Formula  System  Method  Remark  Result
*Al(C2H5)3 + *IrCl(CO)3 → *Al(C2H5)3Cl + *Ir(CO)3 on the mixed Al/Ir-terminated IrAl(110) surface  -  harmonic transition-state theory on r2SCAN+rVV10//rev-vdW-DF2  the same calculation in rev-vdW-DF2 missed its lab check on barriers; a bond is so stretched that an adsorbate may be little more than its pieces; the barrier may be far too high, as the path may not begin at the reactant's lowest pose; no saddle was found on the path  log10 k_fwd (s⁻¹ per site, unit coverages) at 200 °C 8.5; log10 k_fwd (s⁻¹ per site, unit coverages) at 300 °C 9.3; log10 k_fwd (s⁻¹ per site, unit coverages) at 400 °C 9.9; log10 kb (s⁻¹ per site, unit coverages) at 300 °C 6.4
MoHO2I + H → MoO2I + H2 reaction with all species adsorbed on Mo(110)  -  harmonic transition-state theory on optB88-vdW//rev-vdW-DF2  the same calculation in rev-vdW-DF2 missed its lab check on barriers; only an estimate, as no saddle converged  log10 k_fwd (s⁻¹ per site, unit coverages) at 200 °C 1.2; log10 k_fwd (s⁻¹ per site, unit coverages) at 300 °C 3.6; log10 k_fwd (s⁻¹ per site, unit coverages) at 400 °C 5.3
the reaction Al(C2H5)F* → AlF* + C2H5* on Al-terminated Al3Ta(110)  -  harmonic transition-state theory on RPBE//rev-vdW-DF2  the saddle has no imaginary mode on a rigid slab; the saddle is mainly another motion than the bond's breaking  base-10 logarithm of the forward reaction rate constant in s⁻¹ at 200 °C 3.1; base-10 logarithm of the forward reaction rate constant in s⁻¹ at 300 °C 4.9; base-10 logarithm of the forward reaction rate constant in s⁻¹ at 400 °C 6.1; log10 kb (s⁻¹ per site, unit coverages) at 300 °C 8.7
dissociation of adsorbed AlH(CH3)2F into adsorbed AlH(CH3)F and CH3 on the Al-terminated RuAl(100) surface  -  harmonic transition-state theory on optB88-vdW//rev-vdW-DF2  the same calculation in rev-vdW-DF2 missed its lab check on barriers; an earlier saddle may be higher  base-10 logarithm of the forward reaction rate constant in s⁻¹ at 200 °C 6.7; base-10 logarithm of the forward reaction rate constant in s⁻¹ at 300 °C 7.7; base-10 logarithm of the forward reaction rate constant in s⁻¹ at 400 °C 8.4; log10 kb (s⁻¹ per site, unit coverages) at 300 °C 6.2
the reaction Sc(CH3C(CH2)CH3)Cp2* → ScCp2* + CH3C(CH2)CH3* on Al/Sc-terminated Al3Sc(111)  -  harmonic transition-state theory on optB88-vdW//rev-vdW-DF2  the same calculation in rev-vdW-DF2 missed its lab check on barriers; the path may rise further; only an estimate, as no saddle converged  base-10 logarithm of the forward reaction rate constant in s⁻¹ at 200 °C 11.8; base-10 logarithm of the forward reaction rate constant in s⁻¹ at 300 °C 11.8; base-10 logarithm of the forward reaction rate constant in s⁻¹ at 400 °C 11.9; log10 kb (s⁻¹ per site, unit coverages) at 300 °C 6.9
reaction Rh(C2H4)(Cp)* → Rh(C2H4)* + (Cp)* on Rh(211)  -  harmonic transition-state theory on optB88-vdW//rev-vdW-DF2  the same calculation in rev-vdW-DF2 missed its lab check on barriers; no saddle, as the path falls straight to the products  base-10 logarithm of the forward reaction rate constant in s⁻¹ at 200 °C 12.5; base-10 logarithm of the forward reaction rate constant in s⁻¹ at 300 °C 12.6; base-10 logarithm of the forward reaction rate constant in s⁻¹ at 400 °C 12.6; log10 kb (s⁻¹ per site, unit coverages) at 300 °C 6.3
the reaction cyclo[CH(SiCl2)CHCHCHCH]* → (Cp)* + SiCl2* on Si-terminated hexagonal MoSi2(10-11)  -  harmonic transition-state theory on r2SCAN+rVV10//rev-vdW-DF2  the same calculation in rev-vdW-DF2 missed its lab check on barriers  base-10 logarithm of the forward reaction rate constant in s⁻¹ at 200 °C 1.4; base-10 logarithm of the forward reaction rate constant in s⁻¹ at 300 °C 3.6; base-10 logarithm of the forward reaction rate constant in s⁻¹ at 400 °C 5.1; log10 kb (s⁻¹ per site, unit coverages) at 300 °C 6.0
bond scission of adsorbed CH3CHO that gives CH2CHO* and H* on copper (111)  -  harmonic transition-state theory on optB88-vdW//rev-vdW-DF2  the same calculation in rev-vdW-DF2 missed its lab check on barriers  base-10 logarithm of the forward reaction rate constant in s⁻¹ at 200 °C 2.0; base-10 logarithm of the forward reaction rate constant in s⁻¹ at 300 °C 3.6; base-10 logarithm of the forward reaction rate constant in s⁻¹ at 400 °C 4.8; log10 kb (s⁻¹ per site, unit coverages) at 300 °C 6.6; log10 of the fraction of gas-phase collisions with the surface that lead to reaction at 300 °C -8.9
transfer of one O atom from adsorbed CH3C(O)2CHC(CH3)O to the Ru(0001) surface to leave adsorbed acetylacetonate  acac: acetylacetonate  harmonic transition-state theory on RPBE//rev-vdW-DF2  -  base-10 logarithm of the forward reaction rate constant in s⁻¹ at 200 °C 11.1; base-10 logarithm of the forward reaction rate constant in s⁻¹ at 300 °C 11.6; base-10 logarithm of the forward reaction rate constant in s⁻¹ at 400 °C 11.9; log10 kb (s⁻¹ per site, unit coverages) at 300 °C 3.1
the reaction CH3C(CH2)N* → CH3CCH2* + N* on Al-terminated θ-CuAl2(001)  -  harmonic transition-state theory on r2SCAN+rVV10//rev-vdW-DF2  the same calculation in rev-vdW-DF2 missed its lab check on barriers  base-10 logarithm of the forward reaction rate constant in s⁻¹ at 200 °C -0.8; base-10 logarithm of the forward reaction rate constant in s⁻¹ at 300 °C 1.6; base-10 logarithm of the forward reaction rate constant in s⁻¹ at 400 °C 3.2; log10 kb (s⁻¹ per site, unit coverages) at 300 °C -1.9
the reaction SiN* → N* + Si* on Si-terminated NiSi2(111)  -  harmonic transition-state theory on RPBE//rev-vdW-DF2  the surface itself rearranges  base-10 logarithm of the forward reaction rate constant in s⁻¹ at 200 °C 1.7; base-10 logarithm of the forward reaction rate constant in s⁻¹ at 300 °C 3.6; base-10 logarithm of the forward reaction rate constant in s⁻¹ at 400 °C 4.9; log10 kb (s⁻¹ per site, unit coverages) at 300 °C 8.6
SiH3N(CH3)2_ads → N(CH3)2_ads + SiH3_ads step on the Ru/Si-terminated surface of CsCl-type RuSi(110)  -  harmonic transition-state theory on rev-vdW-DF2  this method missed its lab check on barriers; the saddle has no imaginary mode on a rigid slab; it probably has a faster way to split  base-10 logarithm of the forward reaction rate constant in s⁻¹ at 200 °C 2.0; base-10 logarithm of the forward reaction rate constant in s⁻¹ at 300 °C 4.0; base-10 logarithm of the forward reaction rate constant in s⁻¹ at 400 °C 5.4; log10 kb (s⁻¹ per site, unit coverages) at 300 °C 8.8; log10 of the fraction of gas-phase collisions with the surface that lead to reaction at 300 °C 0.0
the reaction CHOH* → CH* + OH* on Ni/Si-terminated NiSi(010) (axes b < a < c)  -  harmonic transition-state theory on RPBE//rev-vdW-DF2  -  base-10 logarithm of the forward reaction rate constant in s⁻¹ at 200 °C 9.9; base-10 logarithm of the forward reaction rate constant in s⁻¹ at 300 °C 10.4; base-10 logarithm of the forward reaction rate constant in s⁻¹ at 400 °C 10.9; log10 kb (s⁻¹ per site, unit coverages) at 300 °C -3.0
cleavage of bromine from surface-bound SiBr2Cl2, with SiBrCl2 and Br both staying adsorbed, on C54-TiSi2(111) terminated by silicon  -  harmonic transition-state theory on RPBE//rev-vdW-DF2  the reactant is unbound in this method, so this means little  base-10 logarithm of the forward reaction rate constant in s⁻¹ at 200 °C 5.7; base-10 logarithm of the forward reaction rate constant in s⁻¹ at 300 °C 6.9; base-10 logarithm of the forward reaction rate constant in s⁻¹ at 400 °C 7.7
CH3CHCHCH* → CH3CCHCH* + H* step on the Si-terminated PtSi(011) slab (axes b < a < c)  -  harmonic transition-state theory on r2SCAN+rVV10//rev-vdW-DF2  the same calculation in rev-vdW-DF2 missed its lab check on barriers; the barrier may be too low, as DFT didn't follow the whole path  base-10 logarithm of the forward reaction rate constant in s⁻¹ at 200 °C -0.8; base-10 logarithm of the forward reaction rate constant in s⁻¹ at 300 °C 1.6; base-10 logarithm of the forward reaction rate constant in s⁻¹ at 400 °C 3.3; log10 kb (s⁻¹ per site, unit coverages) at 300 °C 1.2
CH2NH* → CH2* + NH* on W(110)  -  harmonic transition-state theory on r2SCAN+rVV10//rev-vdW-DF2  the same calculation in rev-vdW-DF2 missed its lab check on barriers  base-10 logarithm of the forward reaction rate constant in s⁻¹ at 200 °C 6.5; base-10 logarithm of the forward reaction rate constant in s⁻¹ at 300 °C 7.7; base-10 logarithm of the forward reaction rate constant in s⁻¹ at 400 °C 8.5; log10 kb (s⁻¹ per site, unit coverages) at 300 °C -4.7; log10 of the fraction of gas-phase collisions with the surface that lead to reaction at 300 °C 0.0
NbI5* + Si* -> NbI4* + SiI* step on the Si-terminated NbSi2(10-12) slab  -  harmonic transition-state theory on optB88-vdW//rev-vdW-DF2  the same calculation in rev-vdW-DF2 missed its lab check on barriers; only an estimate, as no saddle converged  log10 k_fwd (s⁻¹ per site, unit coverages) at 200 °C 6.4; log10 k_fwd (s⁻¹ per site, unit coverages) at 300 °C 7.5; log10 k_fwd (s⁻¹ per site, unit coverages) at 400 °C 8.3
the reaction TiCl2* + H* → TiCl* + HCl* on Al-terminated γ-TiAl(110)  -  harmonic transition-state theory on optB88-vdW//rev-vdW-DF2  the same calculation in rev-vdW-DF2 missed its lab check on barriers  log10 k_fwd (s⁻¹ per site, unit coverages) at 200 °C -12.4; log10 k_fwd (s⁻¹ per site, unit coverages) at 300 °C -7.7; log10 k_fwd (s⁻¹ per site, unit coverages) at 400 °C -4.4; log10 kb (s⁻¹ per site, unit coverages) at 300 °C 12.1
dissociation of surface-bound cyclo[CH(SiH3)CHCHCHCH] into cyclo[CH(SiH2)CHCHCHCH]* and H* on CoSi2(111) terminated by Si  -  harmonic transition-state theory on rev-vdW-DF2  this method missed its lab check on barriers; DFT didn't follow the whole path  base-10 logarithm of the forward reaction rate constant in s⁻¹ at 200 °C 5.8; base-10 logarithm of the forward reaction rate constant in s⁻¹ at 300 °C 7.0; base-10 logarithm of the forward reaction rate constant in s⁻¹ at 400 °C 7.9; log10 kb (s⁻¹ per site, unit coverages) at 300 °C 0.2; log10 of the fraction of gas-phase collisions with the surface that lead to reaction at 300 °C -4.7
the reaction hfac* + CH3OH* → Hhfac* + CH3O* on Ir(111)  Hhfac: hexafluoroacetylacetone (enol), hfac: hexafluoroacetylacetonate  harmonic transition-state theory on RPBE//rev-vdW-DF2  a lower minimum lies just before the saddle  log10 k_fwd (s⁻¹ per site, unit coverages) at 200 °C 9.4; log10 k_fwd (s⁻¹ per site, unit coverages) at 300 °C 9.9; log10 k_fwd (s⁻¹ per site, unit coverages) at 400 °C 10.3
*SiI3CH3 → *SiI2CH3 + *I on Mo3Si(110) (Si-terminated)  -  harmonic transition-state theory on optB88-vdW//rev-vdW-DF2  the same calculation in rev-vdW-DF2 missed its lab check on barriers  base-10 logarithm of the forward reaction rate constant in s⁻¹ at 200 °C 10.7; base-10 logarithm of the forward reaction rate constant in s⁻¹ at 300 °C 11.0; base-10 logarithm of the forward reaction rate constant in s⁻¹ at 400 °C 11.3; log10 kb (s⁻¹ per site, unit coverages) at 300 °C 5.8; log10 of the fraction of gas-phase collisions with the surface that lead to reaction at 300 °C 0.0
CH3CHCH2* → CH2CHCH2* + H* on Al/Rh-terminated RhAl(110)  -  harmonic transition-state theory on optB88-vdW//rev-vdW-DF2  the same calculation in rev-vdW-DF2 missed its lab check on barriers  base-10 logarithm of the forward reaction rate constant in s⁻¹ at 200 °C 5.7; base-10 logarithm of the forward reaction rate constant in s⁻¹ at 300 °C 6.9; base-10 logarithm of the forward reaction rate constant in s⁻¹ at 400 °C 7.8; log10 kb (s⁻¹ per site, unit coverages) at 300 °C 5.9; log10 of the fraction of gas-phase collisions with the surface that lead to reaction at 300 °C -2.1
surface reaction TaBr5(ads) + SiI3(ads) → TaBr4(ads) + SiBrI3(ads) on Si-terminated TaSi2(10-12)  -  harmonic transition-state theory on optB88-vdW//rev-vdW-DF2  the same calculation in rev-vdW-DF2 missed its lab check on barriers; the barrier may be far too high, as the path may not begin at the reactant's lowest pose; only an estimate, as no saddle converged  log10 k_fwd (s⁻¹ per site, unit coverages) at 200 °C 1.7; log10 k_fwd (s⁻¹ per site, unit coverages) at 300 °C 3.6; log10 k_fwd (s⁻¹ per site, unit coverages) at 400 °C 5.0; log10 kb (s⁻¹ per site, unit coverages) at 300 °C 8.7
the reaction Ta(NH2)Br3* → Ta(NH2)Br2* + Br* on N-terminated ε-TaN(10-11)  -  harmonic transition-state theory on rev-vdW-DF2  this method missed its lab check on barriers; no saddle, as the path falls straight to the products  base-10 logarithm of the forward reaction rate constant in s⁻¹ at 200 °C 13.0; base-10 logarithm of the forward reaction rate constant in s⁻¹ at 300 °C 13.0; base-10 logarithm of the forward reaction rate constant in s⁻¹ at 400 °C 12.9; log10 kb (s⁻¹ per site, unit coverages) at 300 °C 7.2
bond scission of adsorbed CH3C(C)(CH3)NH2 that gives CH3C(C)(CH2)NH2* and H* on cobalt (0001)  -  harmonic transition-state theory on r2SCAN+rVV10//rev-vdW-DF2  the same calculation in rev-vdW-DF2 missed its lab check on barriers; the barrier may be too low, as DFT didn't follow the whole path  base-10 logarithm of the forward reaction rate constant in s⁻¹ at 200 °C 0.5; base-10 logarithm of the forward reaction rate constant in s⁻¹ at 300 °C 2.6; base-10 logarithm of the forward reaction rate constant in s⁻¹ at 400 °C 4.1; log10 kb (s⁻¹ per site, unit coverages) at 300 °C 4.5